the reaction Mo(N(CH3)2)3(NH)* → Mo(N(CH3)2)2(NH)* + N(CH3)2* on Mo/N-terminated β-Mo2N(001)
functional: rev-vdW-DF2
breaking Mo-N bond distance at the TS: 3.28 Å
magnitude of the imaginary frequency at the transition state in the rigid-slab approximation: 123 1/cm
net Bader charge of the adsorbate at the transition state: -0.95 e
E$_{ZPE}$(TS) − E$_{ZPE}$(IS): -0.06 eV